DFT results

1. NiSi2 in Fm-3m, fluorite-type structure, in shear on (001) along [100], other stresses relaxed: r2SCAN meta-GGA shortest Si-Si distance (among the unstrained crystal's neighbours, at the highest stress) 2.39 Å, longest Si-Si distance (among the unstrained crystal's neighbours, at the highest stress) 3.03 Å, shortest Ni-Si distance (among the unstrained crystal's neighbours, at the highest stress) 2.28 Å, longest Ni-Si distance (among the unstrained crystal's neighbours, at the highest stress) 2.47 Å
2. (0001)-oriented 4H-SiC with its surface capped by H atoms, reaction Cl(g) + H* → HCl(g) (abstraction by a radical) at a surface Si atom, simulation cell of area 0.98 nm²: RPBE//r2SCAN+rVV10 (remark: r2SCAN+rVV10 missed its lab check on barriers; no saddle was found) overall barrier (largest rise from any state to a later one, desorption included) 0.01 eV
3. ordered Hf0.5Zr0.5O2 in Pc, No. 7, Al–Al complex (Al_Zr–Al_Zr), polar orthorhombic phase, Hf and Zr in alternate (001) planes, charge -1, spin 1/2, about C1 symmetry, nucleus: Hf with 7 O at 2.06 to 2.33 Å, 3.48 Å from the atom with the most spin: PBEsol on HSE06 geometries (remark: this charge is never the stable one) net spin on the atom (in its Voronoi cell) 0.000 electrons
4. product complex of the gas-phase protolysis Ir(EtCp)(CO)2 + CH3OH → Ir(CH3O)(CO)2 + EtCpH, singlet; EtCpH: 1-ethylcyclopentadiene: ωB97X-D3(BJ) H-C distance (bond that the reaction forms) 1.10 Å, H-C Mayer bond order (bond that the reaction forms) 0.92
5. amorphous SiO2 with 4.1 OH per nm², reaction O-H* + O-B(OEt)2* → (O)2B(OEt)* + EtOH (later ligand exchange; following O-H* + B(OEt)3 → O-B(OEt)2* + EtOH; the grafted B is bonded to one O of the surface), 1.45 nm² cell: r2SCAN+rVV10 (remark: one patch of a glass that a learned potential made) highest occupied level of the slab (before the step, relative to vacuum) -7.58 eV, lowest unoccupied level of the slab (before the step, relative to vacuum) -1.62 eV, change in the cell's outward dipole (at the transition state, from the surface before the step) 0.08 e Å
6. hydroxylated (-111) surface of monoclinic ZrO2 with 4.5 bridging OH groups per nm², C atom (bonded to H, 2 C and Hf; one of 8 alike) of intact adsorbed Hf(MeCp)2Me(OMe), coverage = 0.75/nm2: PBEsol ΔSCF on r2SCAN+rVV10 geometries (remark: not checked against measurements) core-level C 1s binding-energy shift (relative to C bonded to H, 2 C and Hf in gaseous Hf(MeCp)2Me(OMe), a mean over 8 such atoms) -0.70 eV
7. α-alumina, Tc substituting for Al (Tc_Al), charge 0, spin 1, about C1 symmetry, nucleus: O with 3 Al at 1.84 to 2.01 Å and 1 Tc at 2.05 Å, 2.05 Å from the atom with the most spin: PBEsol on HSE06 geometries isotropic ¹⁷O hyperfine coupling a -1.32 MHz, axial ¹⁷O hyperfine coupling b (A∥ = a + 2b) -3.09 MHz, quadrupole coupling eQVzz/h of ¹⁷O 2.45 MHz, net spin on the atom (in its Voronoi cell) 0.040 electrons
8. initially clean NiAl(110) after adsorption of 4.3 N atoms per nm², cell area 0.92 nm²: r2SCAN+rVV10 (remark: a rebuilt layer, which a real surface needn't reach) mean Bader charge after the modification (surface Ni bonded to 1 N of the added atoms) -1.00 e
9. a-GaZnO (Ga:Zn = 5:1), Zn atom (bonded to 4 O at 1.97 to 2.06 Å), quenched sample no. 3, free of defects: r2SCAN meta-GGA (remark: such values missed their lab check; a learned potential made the glass) quadrupole coupling C_Q of ⁶⁷Zn -17.5 MHz, field-gradient asymmetry η 0.56
10. bare (010) β-Ga2O3, surface O atom (bonded to 2 Ga, and to Hf of the adsorbate; 0.1 Å below the adsorbate-free surface's top heavy atom) beside intact adsorbed HfCl4, coverage = 0.73/nm2: r2SCAN+rVV10 (remark: the surface is metastable, as it has a lower form; at best metastable, as a reacted form is lower; a bond of the surface opens) shortest bond length O-Ga 1.88 Å, longest bond length O-Ga 1.90 Å, bond length O-Hf (to the adsorbate) 2.06 Å
11. a-Zn2SiO4, reaction Zn-O + HCl → Zn-Cl + H-O of one molecule with one Zn-O bond, at one 1.87 Å bond picked as typical, with the attacked Zn bonded to 4 O, and the leaving O to 1 Si and 2 Zn at angles of 111° and 127° to the bond, before the molecule comes: r2SCAN+rVV10 (remark: a learned potential made the glass) Bader charge of the attacked Zn 1.36 e, Bader charge of the leaving O -1.45 e
12. clean NiO(100) slab, reaction NiCl2* + CO(g) → NiCl2(CO)* at a top Ni atom (originally bonded to 5 O), cell area 1.38 nm²: RPBE//r2SCAN+rVV10 (remark: not checked against measurements; a state may be metastable) reaction energy of the ligand's uptake -0.79 eV